First-principles data

We ran DFT-LDA on tetragonal MnTiMoCo [P4mm, tetragonal] and found that its net moment is 0.60 μB/atom.

When tetragonal NbMnNi2 [I4/mmm, tetragonal] is calculated with OFR2, the net moment is 0.64 μB/atom.

We ran DFT (PBE) on cubic Cr2Ni21B6 [Fm-3m, cubic] and found that its net moment is 0.24 μB/atom.

When cubic ReCo2Ge [Fm-3m, cubic] (cell parameters taken from MnCo2Ge) is calculated with DFT (PBEsol), the net moment is 0.28 μB/atom.